Simulation summary

cubic CdZnCaBa (F-43m), constrained to the BaCaZnIn lattice; HSE06; theoretical energy gap 0.00 eV
Cd2SnO4 (Pbam), +0.75% uniaxial strain along [001]; PET-MAD-S 1.6+D3(BJ) (machine-learned potential); strain energy per atom 0.454 meV atom⁻¹; uniaxial stress σ (positive in tension) 1.553 GPa
monoclinic BeCd2MgS4 (Pm); r2SCAN; low-frequency dielectric constant 8.6
monoclinic HfHgAg2STe3 (Cm); r2SCAN; mh* (harmonic average over directions) 0.514 m_0
hexagonal ZrSiC2 (P63mc); PET-OMat-S (machine-learned potential); lowest zone-center optical phonon frequency (negative if imaginary) 52.88 cm^-1
tetragonal Al2Ru3TaTi4 (P4mm); PBEsol; c33 166.9 GPa; c44 76.24 GPa; Hill-averaged Poisson ratio 0.326; longitudinal wave velocity of the polycrystalline aggregate 5.650 km s⁻¹; polycrystalline transverse sound velocity 2.872 km s⁻¹; Debye temperature from elastic wave velocities 388.2 K
InS (Pnnm); HSE06; theoretical energy gap 2.23 eV [expt.: band gap 2.07 eV (β, orthorhombic, indirect)]
TiSi2C3 (P63mc); PET-MAD-S 1.6 (machine-learned potential); bulk modulus B 194 GPa